Calculated properties

formula; symmetry; case; method; remark; result
GaAl3N4; P3m1; neutral Ga-on-Al antisite (site 1 of 3), under +3% of biaxial strain in the (0001) plane, 32-atom cell, from the pure elements; DFT-LDA; doubtful: it includes the strain energy of another functional's geometry; formation energy 1.8 eV
HfZrSiGeO8; I-4; -; GGA-PBE; -; "density 6.682 g/cm³; mean distance to the nearest neighbour 1.799 Å; lattice constant a 4.832 Å; lattice constant c 10.61 Å; mean distance from Ge to its 4 nearest neighbours 1.786 Å; mean distance from Si to its 4 nearest neighbours 1.675 Å"
BiScSeTe2; -; 2D slab; GGA-PBE; -; electron affinity 4.6 eV
A15 Nb3Pt; -; Pd_Pt, 1 in 8; SevenNet-l3i5 (machine-learned potential); -; substitution energy 0.9 eV
SnSi7; Cmm2; neutral Si vacancy (site 3 of 5), 24-atom cell; revPBE; -; computed gap between filled and empty levels 0.000 eV
MgCd3Zn2S6; C2; -; GGA-PBEsol; -; "longitudinal speed of sound in a polycrystal 4.734 km/s; transverse speed of sound in a polycrystal 2.254 km/s; elastic Debye temperature 267.6 K"
ZrTiN2; R-3m; (11-20) surface, 9.3 Å film; GGA-PBE; doubtful; density of states within about 0.2 eV of the Fermi level 0.343 states/eV per atom
BaSrTiSnO6; I-4; (100) surface, 11.3 Å film; PBEsol+U; -; ionization potential 5.9 eV
Mg3H2Cl4; -; film, in (100) orientation,, about 7 Å thick (on the ordered crystal's own axes), with F for the outermost Cl; HSE06@PBE; -; ionization potential 7.6 eV
Cu2Sb; -; film, in (001) orientation,, about 12 Å thick; r²SCAN; -; work function 4.7 eV
InGaSe2; -; neutral In vacancy in a sheet, 32-atom cell, from the pure elements; MACE-MPA-0 (machine-learned potential); -; formation energy 2.4 eV
MgNSe3; -; V_Mg^× in a sheet, 30-atom cell, from the pure elements; PET-OMAD-S (machine-learned potential); -; formation energy 2.7 eV
HfZr4CN4; C2/m; neutral Zr vacancy (next to 6 N), 30-atom cell, from the pure elements; DFT-LDA; -; formation energy 3.9 eV
Ge2SnSiO8; P1; -; SevenNet-0 (machine-learned potential); -; volume 18 Å³ per atom
Ta2NbV3N6; P-6; -; GGA-PBE; doubtful: it includes the strain energy of another functional's geometry; formation energy -1.2 eV per atom
Na2GeTeO6; R3; -; rSCAN; doubtful: it includes the strain energy of another functional's geometry; formation energy -1.7 eV per atom
InGaNAs; P3m1; (11-20) face, 7.6 Å film; PBE+D3(BJ); -; ionization potential 5.1 eV
WSiGe; Pmmn; (010) face, 16.1 Å film; GGA-PBE; -; work function 4.5 eV
TaNbC; P3m1; (11-20) face, 4.7 Å film; GGA-PBE; -; surface energy 3.2 J/m²
PdNi2Si6; Fmmm; -; GGA-PBEsol; -; density of states within about 0.4 eV of the Fermi level 0.304 states/eV per atom
YSc2N3; Immm; -; PET-MAD-S 1.6 (machine-learned potential); -; formation energy -2.1 eV per atom
CuIn2O4; Fd-3m; In_i^×, 28-atom cell; GGA-PBE; -; "net spin moment of the cell 1 μB; largest spin moment on one atom 0.380 μB"
Y4P2S3; P-6m2; -; PET-OMat-S (machine-learned potential); -; volume 25 Å³ per atom
Cd5S4Te; R3m; (11-20) face, 6.3 Å film; GGA-PBEsol; -; surface energy 0.4 J/m²